First-principles data

We ran r2SCAN meta-GGA on ZrZn2Ge (I4/mmm, No. 139) and found that its calculated band gap is 0.00 eV.
We ran r2SCAN+rVV10 on GaSe2 (P-1, No. 2) and found that its elastic constant (C11) is 82.5 GPa, its elastic constant (C12) is 10.6 GPa, its elastic constant (C13) is 8.6 GPa, its elastic constant (C22) is 33.2 GPa, its elastic constant (C23) is 21.5 GPa and its elastic constant (C33) is 61.0 GPa.
When recoil-free γ-ray resonance absorption by tin-119 in Fr2SnCl6 (Fm-3m, No. 225) is calculated with r2SCAN+rVV10, the isomer shift against CaSnO3 or SnO2 (Sn) is 0.67 mm/s and the quadrupole splitting (Sn) is 0.00 mm/s.
When C8H5NO4 (Pna21) is calculated with r2SCAN+rVV10, the electron mass (along c) is 2.3 m_e and the electron mass (along b) is 7.2 m_e.
We ran r2SCAN meta-GGA on Na3AcO3 (Pm-3m, No. 221) and found that its field gradient's asymmetry (O) is 0.00, its quadrupole coupling size (O) is 3.76 MHz and its highest NQR line (O) is 1.13 MHz.
When InSn5Se6 (C2/m, No. 12) is calculated with r2SCAN+rVV10, the reflectance (450 nm) is 66 %, the reflectance (550 nm) is 59 %, the reflectance (633 nm) is 56 % and the reflectance (650 nm) is 55 %.
We ran r2SCAN meta-GGA on Ta2WMo8 (C2/m, No. 12) and found that its absorption of a small sphere in water (400 to 700 nm) is 9.9 μm²/μm³ and its absorption of a small sphere in water (700 to 1350 nm) is 4.0 μm²/μm³.
When Ca7In2Ga (C2/c, No. 15) is calculated with r2SCAN meta-GGA, the states at the Fermi level is 0.45 per eV per atom.
We ran r2SCAN meta-GGA on Hf2MoB2 (P4/mbm, No. 127) and found that its states at the Fermi level is 0.45 per eV per atom.
When La2AuN (Pnma) is calculated with r2SCAN+rVV10, the calculated band gap with spin-orbit coupling is 0.00 eV.
When MgAl5 (P1, No. 1) is calculated with r2SCAN meta-GGA, the elastic constant (C24) is -10.1 GPa, the elastic constant (C25) is 2.2 GPa, the elastic constant (C26) is -4.9 GPa, the elastic constant (C34) is 7.8 GPa, the elastic constant (C35) is 1.2 GPa and the elastic constant (C36) is -1.7 GPa.
When Sc3TiNb3N8 (R-3m, No. 166) is calculated with r2SCAN meta-GGA, the absorption of a small sphere in water (400 to 700 nm) is 18 μm²/μm³ and the absorption of a small sphere in water (700 to 1350 nm) is 14 μm²/μm³.
When the 121Sb Mössbauer spectrum of SnSb (Cmcm) is calculated with r2SCAN+rVV10, the isomer shift against InSb (Sb) is -1.60 mm/s, the quadrupole coupling (Sb) is -6.25 mm/s, the field gradient Vzz (Sb) is 14.3 ×10²¹ V/m² and the field gradient's asymmetry (Sb) is 0.82.
When NiAl2S4 (Imma, No. 74) is calculated with r2SCAN shifted to the HSE06 gap, the refractive index at 589 nm (along a) is 2.84, the refractive index at 589 nm (along b) is 2.98 and the refractive index at 589 nm (along c) is 2.92.
When Ba2PdAuIn4 (Amm2, No. 38) is calculated with r2SCAN meta-GGA, the absorption of a small sphere in water (400 to 700 nm) is 19 μm²/μm³ and the absorption of a small sphere in water (700 to 1350 nm) is 6.8 μm²/μm³.
When ordered Hf3In0.25Al0.75 (P4/mmm, No. 123) is calculated with r2SCAN meta-GGA, the states at the Fermi level per eV per atom of its element (Hf 5d) is 0.83, the states at the Fermi level per eV per atom of its element (In 5s) is 0.020, the states at the Fermi level per eV per atom of its element (In 5p) is 0.26 and the states at the Fermi level per eV per atom of its element (Al 3p) is 0.24.
When Rh5PdIn6 (Cmmm, No. 65) is calculated with r2SCAN meta-GGA, the states at the Fermi level is 0.54 per eV per atom.
We ran r2SCAN meta-GGA on InCr3Te3 (P63/m, No. 176) and found that its energy of formation is -0.26 eV per atom.
When Ti5CuGa3 (P63/mcm, No. 193) is calculated with r2SCAN meta-GGA, the nearest neighbours (Ti–Ga) is 2.61 Å, the nearest neighbours (Ti–Cu) is 2.67 Å and the nearest neighbours (Ti–Ti) is 2.68 Å.
When TiAsSe4 (C2/m) is calculated with r2SCAN+rVV10, the interband ε2 (3 eV) is 7.0 and the interband ε2 (5 eV) is 13.
When Cs2SrPbBr6 (P4/mmm, No. 123) is calculated with r2SCAN+rVV10, the hole mass (in the ab plane) is 0.20 m_e and the hole mass (along c) is 2.0 m_e.
When Cu3Se2F2 (P21/c, No. 14) is calculated with r2SCAN meta-GGA, the volume is 17.0 Å³ per atom.
When ScNi2RuC (P4/mmm) is calculated with r2SCAN meta-GGA, the nearest neighbours (Ni–C) is 1.93 Å, the nearest neighbours (Ru–C) is 2.01 Å and the nearest neighbours (Sc–Ru) is 2.73 Å.
When AgZn2Al3 (Cmc21, No. 36) is calculated with r2SCAN meta-GGA, the mean Bader basin volume (Ag) is 21.2 Å³, the mean Bader basin volume (Zn) is 20.8 Å³ and the mean Bader basin volume (Al) is 12.9 Å³.